Calculated properties

Ta₅As₄ in #87 was studied in r²SCAN+rVV10, where its net magnetic moment μ equals 0.00 μB/atom.

SrPbO₂ in #11 was studied in r²SCAN+rVV10, where its modulus of elasticity in shear equals 19 GPa and its Young's modulus E equals 48 GPa.

MnCr2O8 in P-3 was studied in r²SCAN+rVV10 (remark: the magnetic order is undecided), where its net magnetic moment μ equals 0.27 μB/atom.

Y₄In₂N in #139 was studied in r²SCAN+rVV10 (remark: with most of the surface rearranged), where its particle elongation (Gibbs–Wulff construction) equals 1, its degree of flatness of the equilibrium particle shape equals 1.602, its Wulff area fraction of the main facet family equals 36 %, its area-weighted mean surface energy from the Wulff construction equals 1.13 J/m², its formation energy of a 5 nm nanoparticle equals -0.715 eV atom⁻¹ and its equilibrium morphology sphericity equals 0.91.

CoPd₈ in #139 was studied in r²SCAN, where its crystal density equals 11.48 g/cm^3, its E_compound − E_competing phases equals -12 meV atom⁻¹, its E_coh equals 4.19 eV atom⁻¹ and its density of states at the Fermi energy equals 0.97 per eV per atom.

the Sr₄Hf₃GeO₁₂ (1 1 0) surface in #2 was studied in r²SCAN, where its E_surf equals 1.29 J/m².

Within HSE, LiBeSb in P63mc is found to have a calculated smallest direct gap of 1.77 eV and a calculated electronic band gap Eg with SOC included of 1.13 eV.

Within r²SCAN+rVV10, Zr₅N₂ in #15 is found to have a K0 of 156 GPa.

Within GGA-PBEsol, Nb₂Mo₂C₃ in #12 is found to have a crystal density of 8.29 g/cm^3, an E_compound − E_competing phases of 37 meV atom⁻¹ and a density of states at the Fermi energy of 0.47 per eV per atom.

Within r²SCAN, In₂TeSe₂ in #109 is found to have a modulus of elasticity in shear of 11 GPa and a Young's modulus E of 27 GPa.

CaScBi in I4/mmm was studied in r²SCAN, where its average volume per atom equals 29.0 Å³ per atom.

Li4Mn3Fe3Nb2O16 in P1 was studied in r²SCAN, where its crystal density equals 4.57 g/cm^3, its E_compound − E_competing phases equals 38 meV atom⁻¹ and its E_coh equals 5.39 eV atom⁻¹.

Within r²SCAN+rVV10, the (100) surface of Sc2Al3 in Fdd2 is found to have a workfunction of 3.82 eV.

Within r²SCAN, Ba₄Sn₁₁NbO₁₆ in #6 is found to have a maximum magnetic moment on an individual atom of 0.25 μ_B, a magnetic polarization J of 0.00 T and an energy by which FM order is favored over the best competing order of -5 meV per magnetic atom.

Hf₇MoO₁₆ in #225 was studied in r²SCAN0, where its crystal density equals 10.51 g/cm^3 and its E_compound − E_competing phases equals 65 meV atom⁻¹.

Within r²SCAN, Ta₁₂Al in #166 is found to have an average volume per atom of 18.2 Å³ per atom.

Within GGA-PBEsol, TiCuAl in #74 is found to have a crystal density of 5.39 g/cm^3, an E_compound − E_competing phases of 29 meV atom⁻¹ and a density of states at the Fermi energy of 0.78 per eV per atom.

Pb₄TeBr₆ in #8 was studied in r²SCAN+rVV10, where its crystal density equals 6.95 g/cm^3, its E_compound − E_competing phases equals 27 meV atom⁻¹ and its E_coh equals 3.09 eV atom⁻¹.

Within G0W0 from r²SCAN, BeGeAsP in #9 is found to have a calculated G0W0 band gap of 1.58 eV.

Sr₂Ag₃In in #8 was studied in r²SCAN+rVV10, where its particle elongation (Gibbs–Wulff construction) equals 1.13, its degree of flatness of the equilibrium particle shape equals 1.1, its Wulff area fraction of the main facet family equals 19 %, its area-weighted mean surface energy from the Wulff construction equals 0.788 J/m², its formation energy of a 5 nm nanoparticle equals -0.162 eV atom⁻¹ and its equilibrium morphology sphericity equals 0.94.

Within r²SCAN, the Ho₂MgGe₂ (2 0 1) surface in #127 is found to have an E_surf of 1.30 J/m².

CaV₄O₆ in #63 was studied in r²SCAN, where its average volume per atom equals 10.3 Å³ per atom.

Within r²SCAN, Lu₂Cu₂Sn in #127 is found to have a formation energy from the elements of -0.48 eV atom⁻¹.

Within r²SCAN+rVV10, BaCaBi₃ in #44 is found to have an average volume per atom of 35.5 Å³ per atom.

BaLaO in P4/nmm was studied in r²SCAN+rVV10, where its formation energy from the elements equals -2.03 eV atom⁻¹.

Within r²SCAN+rVV10, the Sc₆Ga₃O₂ (0 0 1) surface in #139 is found to have an E_surf of 1.06 J/m².

Within r²SCANh, BaCu2SnS4 in P3121 is found to have an average volume per atom of 23.1 Å³ per atom.

Within HSE, K₃Au₃Br₈ in #15 is found to have a calculated VBM–CBM gap of 0.83 eV.

Within r²SCAN+U, Ca₁₂BiFe₄Al₃Zr₈Si₄O₄₈ in #5 is found to have an average volume per atom of 12.6 Å³ per atom.

Measurements on RuO2 (P42/mnm) find a work function of 4.9 eV. the rutile-type RuO₂ (1 1 0) surface was studied in r²SCAN, where its workfunction equals 5.68 eV.

LuNiBC in P4/nmm was studied in r²SCAN, where its K0 equals 178 GPa.

Cd₆SnO₈ in #225 was studied in the RPA on formation and cohesion (on r²SCAN's orbitals) (remark: from white Sn), where its formation energy from exact exchange plus RPA correlation (EXX+RPA) equals -1.40 eV atom⁻¹.